Computed values

BaCaAg4In2 (space group R-3m)
functional: r2SCAN
interband ε2 (0.5 eV): 80
interband ε2 (0.75 eV): 35
interband ε2 (1 eV): 17
interband ε2 (1.25 eV): 15
interband ε2 (1.5 eV): 13
interband ε2 (2 eV): 7.1

Rb3Ac3PaSe8 (space group R-3m)
functional: r2SCAN+rVV10
electron mass (in the ab plane): 4.9 m_e
electron mass (along c): 22 m_e

CuReBr6 (space group C2/m)
functional: HSE06
calculated band gap: 0.43 eV

Na2Co2TeO6 (space group C2/m)
functional: r2SCAN+U
electrons per atom (filled shells, O 2p): 5.1
band centre from the valence band top (filled shells, O 2p): -3.32 eV

ordered TiTa0.5Nb1.5 (space group P-1)
functional: r2SCAN
shear modulus: 38.3 GPa
Young's modulus: 106 GPa
Poisson ratio: 0.39
density: 8.69 g/cm³
hydrostatic bulk modulus: 155 GPa
universal anisotropy index: 0.43

CsInVBr6 (space group P312)
functional: HSE06
sizes of the largest moments within atomic spheres (V): 2.57 μB

Rb3Mn2PaO8 (space group C2)
functional: r2SCAN+U shifted to the HSE06 gap
refractive index at 589 nm (at 21° from a): 2.07
refractive index at 589 nm (along b): 2.12
refractive index at 589 nm (at 20° from c): 2.18

Mg2Ag3Au2 (space group C2/m)
functional: r2SCAN
remark: metallic, and in good metals electrons carry most of the heat
bulk over shear modulus: 3.11
longitudinal sound speed: 3.64 km/s
transverse sound speed: 1.73 km/s
mean sound speed: 1.95 km/s
Debye temperature: 223 K
minimum lattice thermal conductivity: 0.59 W/(m K)

Sr3Au4Ge4 (space group Immm)
functional: r2SCAN
formation energy: -0.65 eV per atom

YbP5O14 (space group C2/c)
functional: r2SCAN
calculated band gap: 1.13 eV

AsPoBr (space group P3m1)
functional: r2SCAN+rVV10
mean Bader charge (As): 0.23 e
mean Bader charge (Po): 0.29 e
mean Bader charge (Br): -0.52 e

C20H16F8I4O4 (space group P-1)
functional: r2SCAN+rVV10 shifted to the HSE06 gap
onset of direct absorption at 1 per μm: 4.86 eV
calculated onset above band gap: 0.14 eV
onset of direct absorption at 10 per μm: 4.95 eV
direct absorption at 589 nm: 0.00 per μm
efficiency of an ideal solar cell 0.5 μm thick by direct absorption: 0.0 %

SrPbCdCl6 (space group P4_2nm)
functional: r2SCAN+rVV10
volume: 30.1 Å³ per atom

Tutton salt Tl2Zn(SeO4)2·6H2O
functional: r2SCAN
volume: 11.4 Å³ per atom

Ca2YWO6 (space group C2/m)
functional: r2SCAN+U
largest spin moment within a sphere: 0.43 μB

alpha-ZnP2O6
functional: r2SCAN
elastic constant (C46): -9.2 GPa